Calculated properties

With r2SCAN+D4, we obtain for a neutral vacant Li site (VLi) (site 3 of 5) in Cl2 Li5 P1 [P2/m] (32-atom cell) a calculated widest gap near the Fermi level of 2.157 eV and a calculated gap between filled and empty levels of 0.000 eV. With MACE-MPA-0 (machine-learned potential), we obtain for the (110) surface of zinc-blende CdTe [F-43m] (7.0 Å film) a surface energy of 0.2 J/m2. Calculations on a neutral vacant Zr site (VZr) (site 2 of 3) in Pt1 S4 Te4 Zr3 [Pm] (24-atom cell) with r2SCAN+D3(BJ) yield a mean outward shift of the defect site's first shell of neighbours of -0.166 Å and a largest shift of a host atom of 2.155 Å. Calculations on substitutional Cd on the Mg site (CdMg) in Ca1 Mg4 Y1 [F$\bar{4}$3m] (1 in 16) with DFT-r2SCAN yield a substitution energy of -0.5 eV. Calculations on C1 N1 Nb1 Ta1 [Pm] with AM05 yield a density of states within about 0.4 eV of the Fermi level of 0.508 states/eV per atom. Calculations on the (1 0 0) surface plane of C1 Ge2 Si2 Sn1 [Imm2] (7.5 Å film) with r2SCAN+rVV10 yield a work function of 5.0 eV. Calculations on the (001) surface of LaYO3 [C2/m] (5.7 Å film) with vdW-DF-C09 yield an electron affinity of 1.1 eV. Calculations on substitutional Sc on the Ti site (ScTi) in rock salt TiC (1 in 16) with DFT-PBEsol yield a density of states within about 0.4 eV of the Fermi level of 0.164 states/eV per atom. Calculations on the (0 1 0) surface plane of Cd1 Hg1 Te3 Zn1 [Imm2] (6.9 Å film) with DFT-PBE yield a mean distance to the nearest neighbour of 2.743 Å, a distance between the film's outermost nuclei of 5.039 Å and a shortest distance between two atoms of 2.637 Å. With DFT-PBE, we obtain for Sb4As2PNF2 [Cm] a volume of 24 Å³/atom. With r2SCAN+D3(BJ), we obtain for ordered GeAs$_{0.5}$P$_{0.5}$ [Cm] (remark: doubtful) an electron effective mass of 0.13 m_e. With DFT-PBEsol, we obtain for a substitutional Co atom (CoCu) in hcp Cu [P6$_{3}$/mmc] (1 in 36) a lattice constant a of 2.516 Å, a lattice constant c of 4.136 Å, a mean distance from the doped site to its 12 nearest neighbours of 2.509 Å and a change in volume per atom of -0.227 %. With DFT-PBE, we obtain for the (1 1 0) surface plane of ordered Ta$_{0.75}$Nb$_{0.25}$C [P4/mmm] (6.7 Å film) a density of states within about 0.2 eV of the Fermi level of 0.362 states/eV per atom. Calculations on the (11$\bar{2}$0) surface plane of rhombohedral Al$_{4}$C$_{3}$ (5.0 Å film) with DFT (LDA) yield an ionization potential of 4.8 eV. Calculations on the (10$\bar{1}$0) surface plane of NiAs-type TiS (5.6 Å film) with DFT-PBE (remark: doubtful: it includes the strain energy of another functional's geometry) yield a surface energy of 1.0 J/m2. Calculations on an ultrathin sheet of Pt1 Se1 Te1 with DFT-PBEsol yield a hole mass (harmonic mean over directions) of 0.876 m_e. With DFT-PBE, we obtain for substitutional O on the N site (ON) (site 2 of 6) in Al5 Ga1 N6 [Cm] (1 in 18) a lattice constant a of 11.59 Å, a lattice constant b of 3.144 Å, a lattice constant c of 7.438 Å, a mean distance from the doped site to its 4 nearest neighbours of 1.999 Å and a change in volume per atom of 1.029 %. Calculations on an ultrathin sheet of As1 Cl1 Fe2 with DFT-HSE06 yield a largest spin moment on one atom of 3.019 μB. Calculations on the (11$\bar{2}$0) surface plane of As2 In3 Sb1 [P3m1] (8.8 Å film) with DFT (LDA) (remark: doubtful: it includes the strain energy of another functional's geometry) yield a surface energy of 0.6 J/m2. With DFT-r2SCAN, we obtain for the (1 1 0) surface plane of B1 AlN (4.3 Å film) an ionization potential of 4.4 eV. Measurements on AlN (P63mc) find an ionisation energy of 9.5 eV (air-exposed epitaxial film, unchanged after sputter and anneal, synchrotron ARUPS). With DFT-PBEsol, we obtain for the (001) surface of CoAl [C2/m] (15.5 Å film) (remark: doubtful) a density of states within about 0.2 eV of the Fermi level of 0.834 states/eV per atom and a spin polarisation near the Fermi level of -21.00 %. Calculations on As substituting for O (next to 1 Ti) in Ba2SnTiO6 [Amm2] (1 in 18) with DFT-PBEsol yield a net spin moment of the cell of 1 μB and a largest spin moment on one atom of 0.315 μB. Calculations on AlSb [R-3m] with optB88-vdW yield a density of states within about 0.2 eV of the Fermi level of 0.462 states/eV per atom and a mean Fermi velocity of 10.32 10⁵ m/s. Calculations on monoclinic InSe with HSE06@PBE yield a calculated band gap of 1.1 eV. In the lab, InSe (phase not stated) shows a band gap of 1.25 eV. Calculations on an ultrathin sheet of beta-ZrNI (2 layers) with r2SCAN+rVV10 yield a cleavage energy of 0.3 J/m2. With DFT-PBE, we obtain for Cl6 Cs1 K1 Sn1 [F$\bar{4}$3m] (remark: doubtful) a hole mass (harmonic mean over directions) of 1.876 m_e. Calculations on N substituting for O (next to 1 Ta) in Sr4AlTaO8 [C2/m] (12.5% N) with DFT-PBE yield a net spin moment of the cell of 1 μB. Calculations on ordered Sn$_{0.25}$Si$_{0.25}$Ge$_{0.5}$ [Cm] with DFT-PBEsol yield a shear modulus (Hill average) of 41.08 GPa, a Young's modulus (Hill average) of 101.8 GPa, an energy of mixing from SiGe and SnGe in the P63mc structure of 13.35 meV/atom, a Poisson's ratio (Hill average) of 0.239, a Vickers hardness (empirical estimate) of 6.203 GPa and a longitudinal speed of sound in a polycrystal of 4.924 km/s. With DFT-PBE, we obtain for MoRuP [P-62m] a density of states within about 0.2 eV of the Fermi level of 0.971 states/eV per atom. With PET-OMAD-S (machine-learned potential), we obtain for substitutional Sn on the In site (SnIn) (site 2 of 2) in Al1 Ga3 In2 N6 [Cm] (1 in 6) a substitution energy of 0.1 eV. Calculations on ScInO3 [R-3] with SevenNet-l3i5 (machine-learned potential) yield a volume of 13 Å³/atom. With DFT-PBE, we obtain for the (1 0 0) surface plane of Ge1 Ni1 Pt1 Si1 [Pmn2$_{1}$] (5.4 Å film) a surface energy of 1.4 J/m2.